CdZnS2 [P3m1], +1% biaxial strain in the (10-10) plane by vdW-DF-C09 -> electron effective mass 0.14 m0
Al1 Ga1 In1 Sb3 [Pmm2] by DFT-PBEsol (remark: doubtful: the gap is so narrow that the bands may be inverted) -> harmonic average of the effective mass of holes over crystal directions 0.050 m0
Hg2 Se1 Te1 [P-4m2], uniaxial [001] strain of -3% by revTPSS -> strain energy per atom 1.548 meV atom⁻¹, uniaxial stress (tension positive) -0.498 GPa
Ge5 N8 Si1 [R-3m] by DFT-PBEsol -> formation enthalpy -0.29 eV per atom